First-principles data

Compound & System & Functional & Remark & Metastable (-2/-3) level relative to the valence band maximum [eV] & Metastable (-2/-3) level's depth below the conduction band minimum [eV] \\
\hline
monoclinic hafnium dioxide & F-Nb pair (F$_{O}$–Nb$_{Hf}$) & HSE & some electrons of F_O–Nb_Hf(-3) may be the host's own & 5.49 & 0.20 \\